According to DFT (r2SCAN), Hf6In2N (Fm-3m) has a volumetric mass density of 12.49 g/cc, a signed distance to the hull of all other phases (positive above) of 72 meV atom⁻¹, a cohesive energy per atom of 5.91 eV/atom and an electronic density of states at the Fermi level N(E_F) of 0.84 per eV per atom.
At the linear response in r²SCAN level, Sc4Pd2In5 (P2/m) shows an electron-phonon coupling constant of 0.57.
At the r²SCAN+rVV10 level, Cu₃GeH (Pm3̄m) shows a plasma frequency for light polarized along a of 7.70 eV, a b-axis plasma energy ħω_p of 7.70 eV, an ω_p (E ∥ c) of 7.70 eV and a plasma frequency maximized over polarization directions of 7.70 eV.
At the Boltzmann equation in r²SCAN level, Al₂GeMgN₄ (Pmn2₁) (temperature: 300) shows a κ_l,avg (300 K, phonon BTE, r2SCAN) of 88.58 W/m·K, a minimum principal component of κ_ph(300 K) from the BTE at the r²SCAN level of 83.59 W/m·K, a ratio of largest to smallest principal lattice thermal conductivity at 300 K from the phonon Boltzmann equation at the r²SCAN level of 1.10, a mode-averaged phonon linewidth normalized by frequency at 300 K with the r2SCAN meta-GGA of 0.3 % and a relative coherence contribution to the lattice thermal conductivity at 300 K (BTE, r2SCAN) of 0.00 %.
At the HSE06 with spin-orbit coupling where it matters, averaged at 300 K, over all directions level, Al₃InN₄ (Cm) shows an avg. m_h* at the HSE06 level of 1.48 m_0.
At the Boltzmann equation in the hybrid HSE06, with O's mass set to 64 level, beta-O₂Pt (temperature: 300, grain: 20, mass of: O, mass: 64.0) shows a HSE06 mean phonon thermal conductivity κ_ph from the Boltzmann transport equation for 20 nm grains at 300 K with the mass of one atomic species altered of 9.37 W/m·K.
At the r²SCAN+rVV10 level, K4GeSe4 (P-43n) shows a cell volume per atom of 31.9 A^3/atom.
According to DFT (r2SCAN), the (011) surface plane of HfReTa (Imma) has a work function φ of 3.02 eV.
According to DFT (r2SCAN), the (301) surface plane of Hf₂NbSi₂ (P4/mbm) has a surface formation energy of 2.47 J/m2.
According to r²SCANh, ilmenite-type GeMnO₃ has a band gap calculated with the r2SCANh hybrid functional of 3.12 eV.
According to r²SCAN+rVV10, Sc2CuSb3 (P21/m) (no spin) has a ΔE_f of -0.61 eV/atom.
According to r²SCAN+U, MgCo2Mn2O8 (Imm2) has a ΔE_f of -1.79 eV/atom.
According to r²SCAN with independent particles and HSE06's gap, CdTi(BO3)2 (R-3) has a V-number of 27.0, a variation of the optical absorption onset with polarisation of 0.04 eV, an electronic contribution to the relative permittivity at the independent-particle level of 3.90, a theoretical maximum solar cell efficiency for a film 500 nm thick of 0.0 % and an absorption coefficient at 589 nm of 0.00 per μm.
According to DFT (r2SCAN), the (101̄4) surface plane of B₂Na₃Pt₇ (R3̄m) has a work function φ of 4.03 eV.
At the G₀W₀@r²SCAN level, CaO₆Sr₅ (C2/m) shows a calculated G0W0 band gap of 5.70 eV.
According to r²SCAN+rVV10, the (112̄0) surface plane of N₆W₅ (P6₃/mcm) has a work function φ of 5.19 eV.